First-principles data

| formula | system | theory | remark | surface-normal component of the infrared intensity per cell [km/mol] |
|---|---|---|---|---|
| α-cristobalite SiO2(101) with 4.9 single silanols per nm² | band of the torsion of OH bonded to Si (the 3rd highest in wavenumber of 3 such; one mode per cell) at the reacting site after the step O-Mo(NMe2)3* → O-MoH(NMe2)2* + MeN=CH2 (earlier: Mo(NMe2)4 binds at O-H and loses NMe2 as HNMe2), 1.6 nm² cell | r2SCAN+rVV10 | not checked against measurements; the product may have lower forms | 0.3 |
| Si(111) slab bearing a single chemisorbed OH on every top-layer atom | band of the O-H stretch of OH bonded to Si (3 modes per cell) at the reacting site after the step O-H* + HfCl4 → O-HfCl3* + HCl, 1.2 nm² cell | GGA-PBEsol | not checked against measurements; an idealized termination; the product may have lower forms | 44 |
| Ru(0001) with hcp-site O at one-quarter-monolayer coverage in a (2×2) arrangement | band of the symmetric C-H stretch of CH3 bonded to In (2 modes per cell) at the reacting site after the step InMe3 → InMe2* + Me*, 1.0 nm² cell | r2SCAN+rVV10 | not checked against measurements; the product may have lower forms | 1.3 |
| β-Si₃N₄(0001) surface terminated with 6.0 NH₂ and 6.0 NH per nm² | band of the wag of NH2 bonded to Hf and N (mixed with the N-N stretch of NH2 bonded to Hf and N; one mode per cell) at the reacting site after the step N-HfCl3* + N2H4 → N-HfCl2(NHNH2)* + HCl (earlier: HfCl4 binds at N-H and loses Cl as HCl), 1.5 nm² cell | r2SCAN+rVV10 | not checked against measurements; the product may have lower forms | 15 |